Computed values

When an In atom (bonded to 5 O; 3.84 Å from the defect) at an O vacancy (charge 0; the missing O was bonded to 2 In and 1 Ga; nearest metals Ga at 1.9 Å, In at 1.9 Å, In at 2.4 Å, Zn at 3.3 Å and Zn at 3.4 Å) in amorphous InGaZnO4 of low density (4.75 g/cm³) is calculated with LAK on r²SCAN geometries (remark: such values missed their lab check, which had only other elements; a learned potential made the glass; the structure isn't a minimum in HSE06; the sign means little, as η is near 1), the quadrupole coupling C_Q of ¹¹⁵In is 250 MHz. We ran HSE06 on r²SCAN geometries on an In atom (bonded to 5 O at 2.07 to 2.23 Å) (the higher in coupling of 2 such) in amorphous In-Ga-O with In:Ga = 1:1 (defect-free, quenched sample 3) (remark: such values missed their lab check, which had only other elements; a learned potential made the glass) and found that its quadrupole coupling C_Q of ¹¹⁵In is 348 MHz. We ran r2SCAN meta-GGA on an In atom (bonded to 6 O at 2.16 to 2.35 Å) in amorphous oxide with a metal composition of In:Ga:Zn = 3:1:1 (defect-free, quenched sample 2) (remark: such values missed their lab check, which had only other elements; a learned potential made the glass; the sign means little, as η is near 1) and found that its quadrupole coupling C_Q of ¹¹⁵In is -175 MHz and its field-gradient asymmetry η is 0.95. When an In atom (bonded to 5 O; 3.96 Å from the defect) at interstitial H (charge +1; as a hydroxyl; nearest metals In at 2.5 Å, In at 2.7 Å, In at 2.7 Å, Zn at 2.8 Å and Zn at 3.0 Å) in amorphous oxide with a metal composition of In:Ga:Zn = 5:1:6 is calculated with HSE06 on r²SCAN geometries (remark: such values missed their lab check, which had only other elements; a learned potential made the glass), the quadrupole coupling C_Q of ¹¹⁵In is 168 MHz. We ran LAK on r²SCAN geometries on an In atom (bonded to 5 O; 3.61 Å from the defect) at interstitial H (charge +1; as a hydroxyl; nearest metals Zn at 2.7 Å, In at 2.7 Å, In at 2.9 Å, Zn at 3.0 Å and In at 3.2 Å) in amorphous In-Zn-O with In:Zn = 2:1 (remark: such values missed their lab check, which had only other elements; a learned potential made the glass) and found that its quadrupole coupling C_Q of ¹¹⁵In is -160 MHz. When an In atom (neighbours O at 2.07, 2.22, 2.26, 2.29 and 2.30 Å; H at 1.81 Å; nearest metal In at 3.14 Å; 1.81 Å from the defect) at an O vacancy holding two H (charge 0; as two H on metals; the missing O was bonded to 4 In; nearest metals In at 2.1 Å, In at 2.2 Å, In at 2.3 Å, In at 2.3 Å and In at 3.4 Å) in amorphous oxide with a metal composition of In:Ga:Zn = 10:1:1 is calculated with LAK on r²SCAN geometries (remark: such values missed their lab check, which had only other elements; a learned potential made the glass), the quadrupole coupling C_Q of ¹¹⁵In is -312 MHz and the field-gradient asymmetry η is 0.58. We ran HSE06 on r²SCAN geometries on an In atom (bonded to 6 O; 3.57 Å from the defect) at an O vacancy (charge +2; the missing O was bonded to 2 In and 1 Zn; nearest metals Zn at 2.1 Å, In at 2.2 Å, In at 2.3 Å, In at 3.3 Å and Zn at 3.5 Å) in amorphous oxide with a metal composition of In:Ga:Zn = 2:1:3 (remark: such values missed their lab check, which had only other elements; a learned potential made the glass) and found that its quadrupole coupling C_Q of ¹¹⁵In is 138 MHz. We ran r2SCAN meta-GGA on an In atom (bonded to 5 O; 2.57 Å from the defect) at interstitial H (charge +1; as a hydroxyl; nearest metals Ga at 2.4 Å, In at 2.6 Å, In at 2.6 Å, Zn at 2.7 Å and Zn at 2.9 Å) in amorphous In-Ga-Zn oxide (In:Ga:Zn = 1:3:6) (remark: such values missed their lab check, which had only other elements; a learned potential made the glass) and found that its quadrupole coupling C_Q of ¹¹⁵In is 229 MHz and its field-gradient asymmetry η is 0.45. When an In atom (bonded to 5 O at 2.08 to 2.17 Å) in amorphous oxide with a metal composition of In:Ga:Zn = 4:2:3 (defect-free, quenched sample 2) is calculated with LAK on r²SCAN geometries (remark: such values missed their lab check, which had only other elements; a learned potential made the glass), the quadrupole coupling C_Q of ¹¹⁵In is 273 MHz. When an In atom (bonded to 6 O at 2.10 to 2.55 Å) in amorphous In-Ga-Zn oxide (In:Ga:Zn = 2:2:1) (defect-free, quenched sample 7) is calculated with LAK on r²SCAN geometries (remark: such values missed their lab check, which had only other elements; a learned potential made the glass; the sign means little, as η is near 1), the quadrupole coupling C_Q of ¹¹⁵In is -148 MHz. When an In atom (bonded to 6 O at 2.06 to 2.60 Å) in amorphous In-Zn-O with In:Zn = 1:2 (defect-free, quenched sample 1) is calculated with HSE06 on r²SCAN geometries (remark: such values missed their lab check, which had only other elements; a learned potential made the glass), the quadrupole coupling C_Q of ¹¹⁵In is -320 MHz. We ran r2SCAN meta-GGA on an In atom (bonded to 5 O; 3.55 Å from the defect) at interstitial H (charge -1; as H on metal; nearest metals Zn at 1.7 Å, In at 2.0 Å, Ga at 2.9 Å, Zn at 2.9 Å and Zn at 3.2 Å) in amorphous oxide with a metal composition of In:Ga:Zn = 3:1:2 (remark: such values missed their lab check, which had only other elements; a learned potential made the glass; usually not the lowest form at this charge) and found that its quadrupole coupling C_Q of ¹¹⁵In is -227 MHz and its field-gradient asymmetry η is 0.12. We ran r2SCAN meta-GGA on an In atom (bonded to 6 O at 2.04 to 2.34 Å) in non-crystalline In<sub>2</sub>O<sub>3</sub> (defect-free, quenched sample 3) (remark: such values missed their lab check, which had only other elements; a learned potential made the glass) and found that its quadrupole coupling C_Q of ¹¹⁵In is -237 MHz and its field-gradient asymmetry η is 0.58. We ran LAK on r²SCAN geometries on an In atom (bonded to 5 O; 3.01 Å from the defect) at interstitial H (charge -1; as a hydroxyl; nearest metals Ga at 2.4 Å, In at 2.4 Å, In at 2.7 Å, Ga at 2.9 Å and In at 2.9 Å) in amorphous oxide with a metal composition of In:Ga:Zn = 5:1:3 (remark: such values missed their lab check, which had only other elements; a learned potential made the glass; the structure isn't a minimum in HSE06; metals trap two of the electrons, and in HSE06 such forms are almost never as stable as charge +1; includes a lasting rearrangement of the glass) and found that its quadrupole coupling C_Q of ¹¹⁵In is 151 MHz. When an In atom (bonded to 5 O and 1 H; to 5 O without the defect; 2.00 Å from the defect) at interstitial H (charge -1; as H on metal; nearest metals In at 1.9 Å, In at 2.0 Å, Ga at 2.8 Å, Ga at 3.0 Å and In at 3.5 Å) in amorphous oxide with a metal composition of In:Ga:Zn = 3:2:1 is calculated with r2SCAN meta-GGA (remark: such values missed their lab check, which had only other elements; a learned potential made the glass; the structure isn't a minimum in HSE06; usually not the lowest form at this charge), the quadrupole coupling C_Q of ¹¹⁵In is -151 MHz and the field-gradient asymmetry η is 0.13. When an In atom (bonded to 6 O; 2.60 Å from the defect) at interstitial H (charge -1; as a hydroxyl; nearest metals In at 2.5 Å, Zn at 2.5 Å, In at 2.6 Å, In at 2.6 Å and Zn at 2.7 Å) in amorphous oxide with a metal composition of In:Ga:Zn = 2:1:1 is calculated with HSE06 on r²SCAN geometries (remark: such values missed their lab check, which had only other elements; a learned potential made the glass; metals trap two of the electrons, and in HSE06 such forms are almost never as stable as charge +1), the quadrupole coupling C_Q of ¹¹⁵In is -125 MHz. When an In atom (bonded to 6 O at 2.11 to 2.34 Å) in amorphous In-Ga oxide (In:Ga = 3:1) (defect-free, quenched sample 3) is calculated with r2SCAN meta-GGA (remark: such values missed their lab check, which had only other elements; a learned potential made the glass), the quadrupole coupling C_Q of ¹¹⁵In is -160 MHz and the field-gradient asymmetry η is 0.41. We ran HSE06 on r²SCAN geometries on an In atom (bonded to 5 O; 3.95 Å from the defect) at interstitial H (charge -1; as H on metal; nearest metals Zn at 1.7 Å, Zn at 1.7 Å, Zn at 2.7 Å, In at 2.9 Å and Zn at 3.0 Å) in amorphous oxide with a metal composition of In:Ga:Zn = 1:1:2 (remark: such values missed their lab check, which had only other elements; a learned potential made the glass; usually not the lowest form at this charge; the sign means little, as η is near 1) and found that its quadrupole coupling C_Q of ¹¹⁵In is -222 MHz. We ran HSE06 on r²SCAN geometries on an In atom (bonded to 6 O; 2.28 Å from the defect) at an O vacancy holding one H (charge -1; as H on metal; the missing O was bonded to 2 In and 2 Zn; nearest metals Zn at 1.8 Å, In at 2.0 Å, In at 2.3 Å, Zn at 2.4 Å and Zn at 3.3 Å) in amorphous In-Zn oxide (In:Zn = 1:3) (remark: such values missed their lab check, which had only other elements; a learned potential made the glass; it may ionize in a larger cell; metals trap two of the electrons, and in HSE06 such forms are almost never as stable as charge +1) and found that its quadrupole coupling C_Q of ¹¹⁵In is 223 MHz. When an In atom (bonded to 5 O; to 6 O without the defect; 3.88 Å from the defect) at an O vacancy holding one H (charge +1; as H on metal; the missing O was bonded to 3 Ga; nearest metals Ga at 1.7 Å, Ga at 2.7 Å, Zn at 3.2 Å, Ga at 3.3 Å and Zn at 3.5 Å) in amorphous In-Ga-Zn oxide (In:Ga:Zn = 1:2:1) is calculated with LAK on r²SCAN geometries (remark: such values missed their lab check, which had only other elements; a learned potential made the glass), the quadrupole coupling C_Q of ¹¹⁵In is 180 MHz.